First-principles data

Within HSE06 on r2SCAN+rVV10 geometries, polar orthorhombic (Pca21) Hf0.5Zr0.5O2 with Ti on 6.25% of the cation sites ((001) film at +3% biaxial strain, one quasi-random Hf15Zr15Ti2O64 cell, lowest unconstrained path found for polarization reversal in 32 formula units) (remark: not checked against measurements; the path passes a structure below both polar states; its saddle is one of uniform reversal) is found to have a polarization reversal barrier of 1.1 meV per formula unit.

Fe-doped polar orthorhombic Hf0.5Zr0.5O2 (Pca2₁) with Fe on 18.8% of cation sites and charge-compensating vacancies on 4.69% of O sites (fully relaxed, one Hf13Zr13Fe6O61 SQS, uniform shift-across (SA) switching path through Pbcm, O passing through the cation planes) was studied in r²SCAN (remark: not checked against measurements; an electronic state is unsure), where its polarization reversal barrier equals 148.0 meV per formula unit, its end-point energy difference of the switching path (final minus initial) at fixed dopant arrangement equals 31.8 meV per formula unit and its spontaneous polarisation along c, taken as half the switched charge equals 73.8 μC/cm².

wurtzite AlN with Sc on 33.3% of the cation sites ((0001) film at +1% biaxial strain, one quasi-random Al32Sc16N48 cell, lowest unconstrained path found for polarization reversal in 48 formula units) was studied in GGA-PBEsol (remark: not checked against measurements), where its polarization reversal barrier equals 52.2 meV per formula unit.

wurtzite GaN with 25% Sc on the cation sublattice (uniform switching path through layered-hexagonal, (0001) film, ε_biax = -1%, one quasirandom Ga36Sc12N48 cell) was studied in DFT-LDA (remark: not checked against measurements), where its polarization reversal barrier equals 438.7 meV per formula unit and its end-point energy difference of the switching path (final minus initial) at fixed dopant arrangement equals 1.7 meV per formula unit.

Zn-Si co-doped wurtzite AlN with 25% Zn and 25% Si on the cation sites (zero stress, one Al24Zn12Si12N48 SQS supercell, best unconstrained minimum-energy path found for switching 48 f.u.) was studied in r²SCAN (remark: not checked against measurements), where its polarization reversal barrier equals 96.8 meV per formula unit.

polar orthorhombic (Pca21) HfO2 with Al on 6.25% of the cation sites and Ta on 6.25% of the cation sites (stress-free, one quasi-random Hf28Al2Ta2O64 cell, uniform polarization reversal with the polar and spacer layers swapping roles) was studied in r2SCAN+rVV10 (remark: not checked against measurements), where its polarization reversal barrier equals 49.8 meV per formula unit, its end-point energy difference of the switching path (final minus initial) at fixed dopant arrangement equals 9.6 meV per formula unit and its spontaneous polarisation along c, taken as half the switched charge equals 49.1 μC/cm².

Within HSE06 on r2SCAN+rVV10 geometries, Mg-doped polar orthorhombic HfO2 (Pca2₁) with Mg on 3.12% of cation sites and charge-compensating vacancies on 1.56% of O sites ((111) epitaxial film, biaxial strain of 0%, alloy modelled by one Hf31MgO63 SQS, spatially uniform switching by oxygen transit through the metal planes, via Pbcm) (remark: not checked against measurements) is found to have a polarization reversal barrier of 187.0 meV per formula unit.

Within HSE06 on r2SCAN+rVV10 geometries, Al-doped polar orthorhombic HfO2 (Pca2₁) with Al on 6.25% of cation sites and charge-compensating vacancies on 1.56% of O sites ((001) epitaxial film, biaxial strain of -3%, alloy modelled by one Hf30Al2O63 SQS, spatially uniform switching by oxygen transit through the metal planes, via Pbcm) (remark: not checked against measurements) is found to have a polarization reversal barrier of 136.0 meV per formula unit.